Q: What does PBEsol on r²SCAN geometries give for F on O's site (1.8 Å into the amorphous HfO2 from the electrode's outer plane; nearest its centre are F at 0.0 Å, Al at 1.9 Å and Hf at 2.3 Å) in a stack of amorphous HfO2 between Ti3AlC(001) electrodes (remark: atoms' shifts narrowly missed their lab check; one small model of the interface; the stack's own moments are left out)?
A: The initial-state shift in the 2p binding energy of one aluminum atom caused by the defect centered 1.9 Å away is 0.26 eV, the mean defect-induced chemical shift of the hafnium 4f binding energy (initial state, 2 atoms at 2.3 Å from the defect centre) is 0.33 eV, the initial-state O 1s core-electron binding energy shift (ΔCEBE) induced by the defect on one atom lying 2.6 Å from its centre, the lower in value of 2 classes at that radius is 0.08 eV, the initial-state contribution to the defect-induced O 1s binding-energy shift ΔEB of an individual atom 2.6 Å from the defect center (algebraically higher of 2 distinct shifts at that distance) is 0.15 eV, the initial-state shift in the 1s binding energy of one oxygen atom caused by the defect centered 2.8 Å away is 0.12 eV and the initial-state shift in the 1s binding energy of one oxygen atom caused by the defect centered 3.0 Å away is 0.13 eV.

Task: estimate the PBEsol on HSE06 geometries result for P on In's site (charge 0; 0.4 Å into the InP from the interface; nearest its centre are P at 0.0 Å, O at 1.5 Å and O at 1.7 Å) in a stack of Al2O3 on In-terminated InP(001) (remark: atoms' shifts narrowly missed their lab check; one small model of the interface; this charge may be bound only by the small cell).
Answer: initial-state shift in the 2p binding energy of one aluminum atom caused by the defect centered 3.8 Å away -0.32 eV, initial-state shift in the 3d binding energy of one indium atom caused by the defect centered 3.9 Å away -0.02 eV, initial-state shift in the 1s binding energy of one oxygen atom caused by the defect centered 3.9 Å away -0.06 eV and initial-state shift in the 3d binding energy of one indium atom caused by the defect centered 4.1 Å away -0.04 eV